crystal & symmetry & case & theory & remark & result \\
\hline
PbSiGe2 & P-4m2 & - & AM05 & - & mean atomic volume 26.5 Å³ per atom \\
rhombohedral Ga$_{2}$TeSe & R3m & two-dimensional (2D) nanosheet, 3 monolayers & PBEsol+D3(BJ)+SOC & doubtful & electron affinity 4.78 eV \\
monoclinic Ba$_{2}$ZnCdO$_{2}$Se$_{2}$ & Pm & - & PW91 & doubtful: it includes the strain energy of another functional's geometry & excess enthalpy over a mechanical mixture of Pm BaZnOSe and Pm BaCdOSe 8.723 meV atom⁻¹ \\
tetragonal MgZnO$_{2}$ & P4/mmm & neutral V$_{\mathrm{O}}$ (next to 4 Mg and 2 Zn), supercell of 32 atoms & PBEsol & - & average outward movement of the atoms coordinating the defect site -0.025 Å; maximum atomic displacement in the host lattice 0.206 Å \\